First-principles data

Co₄Zn [I4/m, tetragonal] | DFT (r2SCAN) | ρ_calc 8.89 g/cc | signed distance to the hull of all other phases (positive above) 63 meV per atom | cohesive energy of the solid 4.04 eV/atom